crystal; space group; method; result
Ra₂CaB₂O₆; C2/m, No. 12; r2SCAN; "nearest-neighbour bond length d(B–O) 1.39 Å; nearest-neighbour bond length d(Ca–O) 2.33 Å; nearest-neighbour bond length d(Ra–O) 2.84 Å"
C4H11B10ClNO3Re; P1; r2SCAN+rVV10; nearest-neighbour bond length d(B–Cl) 1.83 Å
Y6Te5Se; C2/m; r2SCAN+rVV10; "nearest-neighbour bond length d(Y–Se) 2.76 Å; nearest-neighbour bond length d(Y–Te) 3.05 Å"
Ti₅Y; P6̄2m, No. 189; r2SCAN; "nearest-neighbour spacing d(Ti–Ti) 2.91 Å; nearest-neighbour bond length d(Y–Ti) 3.10 Å"
TiMnRuGa; F-43m; r2SCAN; "nearest-neighbour bond length d(Mn–Ga) 2.63 Å; nearest-neighbour bond length d(Ti–Mn) 2.63 Å; nearest-neighbour bond length d(Ti–Ru) 2.63 Å"
Au₆ZrY; Pmm2, No. 25; r2SCAN; "nearest-neighbour spacing d(Au–Au) 2.87 Å; nearest-neighbour bond length d(Zr–Au) 2.90 Å; nearest-neighbour bond length d(Y–Au) 2.97 Å"
VAlO₃; Pnma, No. 62; r2SCAN+U; "nearest-neighbour bond length d(Al–O) 1.85 Å; nearest-neighbour bond length d(V–O) 1.99 Å"
LaSc5Sb6; C2/m; r2SCAN+rVV10; "nearest-neighbour bond length d(Sc–Sb) 2.87 Å; nearest-neighbour bond length d(La–Sb) 3.12 Å"
PuCaCsBr₆; P3̄1c, No. 163; r2SCAN+U; "nearest-neighbour bond length d(Pu–Br) 2.89 Å; nearest-neighbour bond length d(Ca–Br) 2.90 Å; nearest-neighbour bond length d(Cs–Br) 3.65 Å"
MoTa₂Te₆; C2/m, No. 12; r2SCAN+rVV10; "nearest-neighbour bond length d(Ta–Te) 2.65 Å; nearest-neighbour bond length d(Mo–Te) 2.80 Å"
Sn₃IrRh₂Sc₃; P6̄2m, No. 189; r2SCAN; "nearest-neighbour bond length d(Ir–Sn) 2.71 Å; nearest-neighbour bond length d(Rh–Sn) 2.73 Å; nearest-neighbour bond length d(Sc–Rh) 2.90 Å"
NiCdPbO₄; Imma, No. 74; r2SCAN+U; "nearest-neighbour bond length d(Ni–O) 2.10 Å; nearest-neighbour bond length d(Pb–O) 2.14 Å; nearest-neighbour bond length d(Cd–O) 2.18 Å"
PdGeTe4; Cmc21; r2SCAN+rVV10; "nearest-neighbour bond length d(Pd–Ge) 2.43 Å; nearest-neighbour bond length d(Ge–Te) 2.69 Å; nearest-neighbour bond length d(Pd–Te) 2.74 Å; nearest-neighbour spacing d(Te–Te) 2.76 Å"
NdNi5Sn; P63/mmc; r2SCAN; "nearest-neighbour spacing d(Ni–Ni) 2.44 Å; nearest-neighbour bond length d(Ni–Sn) 2.58 Å; nearest-neighbour bond length d(Nd–Ni) 2.82 Å"
AmBe₂Si₂O₇; Pmn2₁, No. 31; r2SCAN; "nearest-neighbour bond length d(Be–O) 1.60 Å; nearest-neighbour bond length d(Si–O) 1.61 Å; nearest-neighbour bond length d(Am–O) 2.63 Å"
FeMnTi₂; P4/mmm, No. 123; r2SCAN; "nearest-neighbour bond length d(Ti–Fe) 2.57 Å; nearest-neighbour bond length d(Ti–Mn) 2.57 Å"